With r2SCAN+D3(BJ), we obtain for a sheet of MoSeS in C2/m (2 layers) an electron affinity of 4.11 eV.
With r²SCAN, we obtain for a neutral lithium vacancy defect (Vac_Li) in cubic lithium zinc phosphide (LiZnP) in F-43m (24-atom simulation cell) a mean outward shift of the defect site's first shell of neighbours of -0.014 Å and a largest shift of a host atom of 0.061 Å.
Calculations on tetragonal KAgIn2Se4 in I-4 with r²SCAN (remark: doubtful) yield a hole mass (harmonic mean over directions) of 2.695 m_e.
With GGA-PBE, we obtain for a manganese-on-silver substitution (Mn_Ag) in chalcopyrite silver selenogallate (1 of 8 replaced) a substitution energy of 0.46 eV.
With GGA-PBEsol, we obtain for the (001) face of orthorhombic CoCu3 in Cmcm (thickness t = 7.0 Å) a theoretical band gap of 0.00 eV.
Calculations on orthorhombic ordered YHfZr1.5Ti0.5 in Fmm2 with PW91 yield a density of states within about 0.4 eV of the Fermi level of 1.175 states/eV per atom.
Calculations on the (100) face of tetragonal lanthanum copper oxyselenide (LaCuOSe) in P4/nmm (thickness t = 4.0 Å) with r²SCAN yield an electron affinity of 2.63 eV.
With GGA-PBEsol, we obtain for the (100) face of orthorhombic calcium manganese oxide (CaMnO3) in Pnma (thickness t = 10.6 Å) (remark: not the ground state) an ionization energy of 5.47 eV.